formula	space group	theory	result
Na3FeO3	Cc	r2SCAN+U	Fe 3d PDOS per atom integrated over occupied states 5.8; occupied Fe 3d band center relative to the valence band maximum -4.72 eV; O 2p PDOS per atom integrated over occupied states 5.3; occupied O 2p band center relative to the valence band maximum -1.85 eV
rhombohedral SrB₂TeO₆	R3̄, #148	r²SCAN	O 2p PDOS per atom integrated over occupied states 5.0; occupied O 2p band center relative to the valence band maximum -3.92 eV
monoclinic FeOF	P2₁/c, #14	r2SCAN+U	Fe 3d PDOS per atom integrated over occupied states 5.6; occupied Fe 3d band center relative to the valence band maximum -5.38 eV; O 2p PDOS per atom integrated over occupied states 5.1; occupied O 2p band center relative to the valence band maximum -2.36 eV; F 2p PDOS per atom integrated over occupied states 5.7; occupied F 2p band center relative to the valence band maximum -4.18 eV
PbAs2O6	P-31m	r²SCAN	Pb 6s PDOS per atom integrated over occupied states 1.9; occupied Pb 6s band center relative to the valence band maximum -5.20 eV; Pb 6p PDOS per atom integrated over occupied states 0.8; occupied Pb 6p band center relative to the valence band maximum -3.86 eV; As 4s PDOS per atom integrated over occupied states 0.7; occupied As 4s band center relative to the valence band maximum -10.34 eV
triclinic C₉H₆AuClN₃PS₃	P1̄, #2	r2SCAN+rVV10	Cl 3p PDOS per atom integrated over occupied states 5.6; occupied Cl 3p band center relative to the valence band maximum -1.51 eV
orthorhombic Co-Rh-Pt compound CoRh₂Pt₆	Fmmm, #69	r²SCAN	Co 3d PDOS per atom integrated over occupied states 7.5; occupied Co 3d band centre relative to EF -2.98 eV; Rh 4d PDOS per atom integrated over occupied states 8.2; occupied Rh 4d band centre relative to EF -2.94 eV; Pt 5d PDOS per atom integrated over occupied states 8.9; occupied Pt 5d band centre relative to EF -3.56 eV
monoclinic Mg-Al-Sn compound Mg₂AlSn	P2₁/m, #11	r²SCAN	Al 3p PDOS per atom integrated over occupied states 2.9; occupied Al 3p band centre relative to EF -2.84 eV; Sn 5s PDOS per atom integrated over occupied states 1.6; occupied Sn 5s band centre relative to EF -7.86 eV; Sn 5p PDOS per atom integrated over occupied states 3.6; occupied Sn 5p band centre relative to EF -3.16 eV
trigonal Ti₈C₃P₂N₃	P3̄m1, #164	r²SCAN	Ti 3d PDOS per atom integrated over occupied states 2.7; occupied Ti 3d band centre relative to EF -3.25 eV; C 2p PDOS per atom integrated over occupied states 3.3; occupied C 2p band centre relative to EF -3.30 eV; P 3p PDOS per atom integrated over occupied states 3.7; occupied P 3p band centre relative to EF -3.69 eV
Ba3NiNb2O9	P-3m1	r2SCAN+U	O 2p PDOS per atom integrated over occupied states 5.1; occupied O 2p band center relative to the valence band maximum -1.95 eV
orthorhombic CuPO₃	Pbcm, #57	r2SCAN+rVV10	Cu 3d PDOS per atom integrated over occupied states 9.7; occupied Cu 3d band center relative to the valence band maximum -1.21 eV; P 3p PDOS per atom integrated over occupied states 1.0; occupied P 3p band center relative to the valence band maximum -8.23 eV; O 2p PDOS per atom integrated over occupied states 4.8; occupied O 2p band center relative to the valence band maximum -5.95 eV
Cs3PmSb2O6	P-3m1	r²SCAN	Cs 5p PDOS per atom integrated over occupied states 5.9; occupied Cs 5p band center relative to the valence band maximum -7.36 eV; Pm 5d PDOS per atom integrated over occupied states 1.3; occupied Pm 5d band center relative to the valence band maximum -2.83 eV; Sb 5s PDOS per atom integrated over occupied states 1.3; occupied Sb 5s band center relative to the valence band maximum -6.40 eV
orthorhombic Ag₂NiCl₄ (silver nickel chloride)	Cmmm, #65	r2SCAN+U	Ag 4d PDOS per atom integrated over occupied states 9.9; occupied Ag 4d band center relative to the valence band maximum -2.31 eV; Ni 3d PDOS per atom integrated over occupied states 8.3; occupied Ni 3d band center relative to the valence band maximum -4.53 eV; Cl 3p PDOS per atom integrated over occupied states 5.6; occupied Cl 3p band center relative to the valence band maximum -3.58 eV